First-principles data

rock-salt InTe, V$_{\mathrm{Te}}$ (q = 0) defect, supercell of 32 atoms; r2SCAN meta-GGA; average DOS within approximately ±0.4 eV of the Fermi level 0.381 states/eV per atom
TiGeSi(001) slab in C2/c, monoclinic, 6.5 Å thick layer; DFT-LDA; average DOS within approximately ±0.2 eV of the Fermi level 0.961 states/eV per atom
TaSe$_2$ in P6$_3$/mmc, hexagonal, Te$_{\mathrm{Se}}$ defect, 1 of 16 replaced; DFT-LDA (remark: doubtful: it includes the strain energy of another functional's geometry); ΔE$_{sub}$ 0.85 eV
Al$_3$AgLa(100) slab in I4mm, tetragonal, 6.6 Å thick layer; DFT-LDA; computed band-gap energy 0.00 eV